Within WC, CoNiP (P4/nmm) (biaxial ε∥ = +1.5%, (100) plane) (remark: doubtful: the average over energy may be far from the value at the Fermi level itself, and can even change the other way) is found to have an average DOS within approximately ±0.2 eV of the Fermi level of 0.235 states/eV per atom.